{"compound": "α-Al2O3", "space_group": "R-3c", "system": "Hf on Al's site next to N on O's site, charge -1, spin 1/2, about C1 symmetry, nucleus: O with 3 Al at 1.81 to 2.05 Å and 1 Hf at 2.21 Å, 2.21 Å from the atom with the most spin", "method": "DD-PBE0 on HSE06 geometries", "remark": "the sign means little, as η is near 1", "quadrupole coupling eQVzz/h of ¹⁷O [MHz]": 2.44}
{"compound": "Ir(111) (clean)", "system": "band of the symmetric Ru-C stretch of CH bonded to two C and Ru (one mode per cell) at the reacting site after the step RuCp2 → Ru(C5H5)* + C5H5*, 1.0 nm² cell", "method": "PBEsol", "remark": "such values missed their lab check in r2SCAN+rVV10; the product may have lower forms", "harmonic wavenumber [cm-1]": 323}
{"compound": "a-HfO₂ on a-InGaZnO₄", "system": "O atom (bonded to 2 Zn at 1.87 to 1.92 Å and 1 In at 2.03 Å; 2.5 Å from the defect's centre; 0.4 Å into the amorphous InGaZnO4 from the interface) at an O vacancy (charge +2; 2.4 Å into the amorphous InGaZnO4 from the interface) in a stack", "method": "r2SCAN ΔSCF on HSE06 geometries", "remark": "atoms' shifts narrowly missed their lab check; one small model of the interface; includes a wider rearrangement of the stack; atoms move off their sites", "core-level O 1s binding-energy shift (relative to the same atom without the defect) [eV]": 0.75}
{"compound": "gas-phase protolysis Ru(dmpd)2 + HI → Ru(dmpd)I + Hdmpd", "system": "Hdmpd: 2,4-dimethyl-1,3-pentadiene, dmpd: 2,4-dimethylpentadienyl", "method": "transition-state theory with Eckart tunneling on ωB97M-V//ωB97X-D3(BJ)", "remark": "this method missed its lab check on rates", "log10 of the rate constant in cm³ molecule⁻¹ s⁻¹ (100 °C, high-pressure limit)": -15.7, "log10 of the rate constant in cm³ molecule⁻¹ s⁻¹ (200 °C, high-pressure limit)": -15.3, "log10 of the rate constant in cm³ molecule⁻¹ s⁻¹ (300 °C, high-pressure limit)": -15.1, "log10 of the rate constant in cm³ molecule⁻¹ s⁻¹ (400 °C, high-pressure limit)": -14.9}
{"compound": "GaN", "system": "cadmium–calcium complex (Cd_Ga–Ca_Ga), charge -1, spin 1/2, about Cs symmetry, nucleus: Cd with 4 N at 2.15 to 2.18 Å, part of the defect, 2.18 Å from the atom with the most spin", "method": "DD-PBE0 on HSE06 geometries", "remark": "the isotropic part lacks core polarization", "isotropic ¹¹¹Cd hyperfine coupling a [MHz]": 188, "axial ¹¹¹Cd hyperfine coupling b (A∥ = a + 2b) [MHz]": -13.3}
{"compound": "amorphous InGaZnO_x (In/Ga/Zn molar ratio 3/2/1)", "system": "O atom (neighbours Ga at 1.81 Å (which has 4 O), Zn at 2.00 Å (4 O), In at 2.08 Å (5 O); 2.46 Å from the defect) at an O vacancy (charge +2; the missing O was bonded to 1 In, 1 Ga and 1 Zn; nearest metals In at 2.2 Å, Ga at 2.5 Å, Zn at 2.7 Å, Zn at 2.7 Å and In at 3.5 Å)", "method": "LAK ΔSCF on r2SCAN geometries", "remark": "not checked against measurements; a learned potential made the glass; without the cell's charged background, about 0.2 eV higher per unit of positive charge", "core-level O 1s binding-energy shift (relative to its element's mean in the defect-free film) [eV]": 0.41}
{"compound": "the transition state of the gas-phase ligand exchange WO2Cl2 + GeH4 → WH(O)2Cl + GeH3Cl", "system": "singlet path", "method": "ωB97X-D3(BJ)", "W-Cl distance (breaking bond) [Å]": 2.49, "W-Cl Mayer bond order (breaking bond)": 0.58, "Ge-H distance (breaking bond) [Å]": 1.82, "Ge-H Mayer bond order (breaking bond)": 0.38, "W-H distance (forming bond) [Å]": 1.79, "W-H Mayer bond order (forming bond)": 0.50}
{"compound": "SiGe etching by aqueous OH⁻ plus N(CH₃)₄⁺ (cluster SiH₂(OH)-GeH₃, Si-Ge bond broken)", "system": "3 further explicit waters, etchant at 1 mol/L, its parts already together, associative path", "method": "r2SCAN-D4/SMD//B3LYP-D4", "remark": "this method missed its lab check", "Gibbs energy of the product complex relative to the separated reactants (25 °C) [kJ/mol]": -96.0}
{"compound": "amorphous In-Ga-Zn oxide (In:Ga:Zn = 3:1:1)", "system": "In atom (bonded to 5 O; 2.57 Å from the defect) at interstitial H (charge -1; as a hydroxyl; nearest metals Ga at 2.5 Å, In at 2.6 Å, In at 2.7 Å, Zn at 2.8 Å and In at 2.8 Å)", "method": "r2SCAN", "remark": "such values missed their lab check, which had only other elements; a learned potential made the glass; it may ionize in a larger cell; metals trap two of the electrons, and in HSE06 such forms are almost never as stable as charge +1", "quadrupole coupling C_Q of ¹¹⁵In [MHz]": 270, "field-gradient asymmetry η": 0.85}
{"compound": "4H-SiC", "system": "germanium–boron complex (Ge_Si–B_C), 4H polytype, charge -1, on the C site with 4 Si at 1.89 Å and the Si site with 4 C at 1.89 to 1.90 Å", "method": "r2SCAN", "remark": "such values missed their lab check", "initial-state C 1s binding-energy shift from the perfect crystal (mean over 3 atoms 2.5 Å from the defect's centre) [eV]": -0.40, "initial-state C 1s binding-energy shift from the perfect crystal (mean over 2 atoms 3.2 Å from the defect's centre) [eV]": -0.46, "initial-state C 1s binding-energy shift from the perfect crystal (mean over 3 atoms 3.9 Å from the defect's centre) [eV]": -0.48}
{"compound": "gaseous CH3CH2N(CH3)CH3", "system": "10 Pa in 100 Pa of N2", "method": "unimolecular rate theory on ωB97M-V//PBE0-D3(BJ)", "remark": "this method missed its lab check on main-group rates", "log10 of an upper bound on the total one-step unimolecular decomposition rate in s⁻¹ (100 °C)": -24.4, "log10 of an upper bound on the total one-step unimolecular decomposition rate in s⁻¹ (200 °C)": -15.2, "log10 of an upper bound on the total one-step unimolecular decomposition rate in s⁻¹ (300 °C)": -9.0, "log10 of an upper bound on the total one-step unimolecular decomposition rate in s⁻¹ (400 °C)": -4.7, "temperature at which an upper bound on the total one-step unimolecular decomposition rate reaches 0.01 s⁻¹ [°C]": 480}
{"compound": "interstitial H near the interface of Si3N4 on the polar faces of GaN", "system": "1.0 Å into the amorphous Si3N4 from interface 1, the Ga face, (0001), of GaN against Si3N4, bonded to 1 N at charge +1, bonded to 1 Si at charge -1", "method": "HSE06", "remark": "one site in one model; the defect moves or rebonds away from this site", "net spin moment (charge state -1) [μB]": 0.00, "length of the H atom's shortest bond, to Si (charge state -1) [Å]": 1.483, "intrinsic atomic orbital (IAO) charge of the H atom (charge state -1) [e]": -0.18}